DFT results

Task: estimate the optB88-vdW result for an In_Ag^0 center in trigonal La3RhAg2In3 (No. 157) (27-atom cell, from the pure elements) (remark: doubtful: it includes the strain energy of another functional's geometry).
Answer: formation enthalpy -0.19 eV